Simulation summary

optB88-vdW gives the (001) surface of RuRh5Al6 (space group Immm) (12.6 Å film) a work function of 4.72 eV.
DFT (PBEsol) gives discandium carbide (112̄0) (space group R3̄m, rhombohedral) (13.2 Å thick layer) a work function of 2.84 eV.
r2SCAN meta-GGA predicts that the (111) surface of Zr2Ir6B (space group Fm-3m) (9.3 Å film) has a work function of 5.21 eV.
HSE06 hybrid DFT predicts that Hf₂ScZr₄ (101̄1) (space group R3̄m, rhombohedral) (8.2 Å thick layer) has a work function of 3.66 eV.
HSE06 hybrid DFT predicts that the (100) surface of AgSnMnTe3 (space group P21/m) (15.1 Å film) has a work function of 4.80 eV.
DFT (PBEsol) gives NiTi₂Zn₅ (1 0 0) (space group I4/mmm, tetragonal) (7.7 Å thick layer) a work function of 4.10 eV.
r2SCAN meta-GGA predicts that C₂Ga₂MnMo₃ (112̄0) (space group P3m1, trigonal) (6.0 Å thick layer) has a work function of 4.07 eV.
r2SCAN meta-GGA predicts that the (100) surface of IrPt3 (space group P4/nmm) (4.1 Å film) has a work function of 5.21 eV.